formula, symmetry, method, lattice constant a [angstrom], cell length b [angstrom], c lattice constant [angstrom], D_calc [g cm⁻³], nearest-neighbor distance averaged over all atoms [angstrom], shortest W–neighbor distance in the first coordination shell [angstrom]
WMo2Si6, C222, PBEsol, 4.579, 7.925, 6.581, 7.568, 2.553, 2.572